Computed values

PBEsol run on Cd2AlBiO6 (space group R3), on the lattice of Mg2AlBiO6 (remark: without LO-TO splitting) finished: highest Γ-point phonon frequency = 768 1/cm